DFT results

At the DFT (r2SCAN) level, BaPtSeO6 (space group P312) shows a stiffness matrix element C$_{11}$ of 221 GPa, a stiffness matrix element C$_{12}$ of 117 GPa, a stiffness matrix element C$_{13}$ of 59.8 GPa, a stiffness matrix element C$_{33}$ of 142 GPa, a stiffness matrix element C$_{44}$ of 37.5 GPa and a stiffness matrix element C$_{15}$ of -15.5 GPa. At the DFT (r2SCAN) level, SrY3Al8 (space group R3m) shows a stiffness matrix element C$_{11}$ of 150 GPa, a stiffness matrix element C$_{12}$ of 38.3 GPa, a stiffness matrix element C$_{13}$ of 39.2 GPa, a stiffness matrix element C$_{33}$ of 146 GPa, a stiffness matrix element C$_{44}$ of 60.3 GPa and a stiffness matrix element C$_{14}$ of 6.0 GPa. According to DFT (r2SCAN), Sc5Ir6In (space group Immm) has a stiffness matrix element C$_{11}$ of 306 GPa, a stiffness matrix element C$_{12}$ of 138 GPa, a stiffness matrix element C$_{13}$ of 111 GPa, a stiffness matrix element C$_{22}$ of 277 GPa, a stiffness matrix element C$_{23}$ of 137 GPa and a stiffness matrix element C$_{33}$ of 305 GPa. According to DFT (r2SCAN), Pt$_3$NiFe$_4$ (space group No. 12) has a stiffness matrix element C$_{44}$ of 134 GPa, a stiffness matrix element C$_{55}$ of 77.2 GPa, a stiffness matrix element C$_{66}$ of 106 GPa, a stiffness matrix element C$_{15}$ of -7.4 GPa, a stiffness matrix element C$_{25}$ of -6.8 GPa and a stiffness matrix element C$_{35}$ of 26.7 GPa.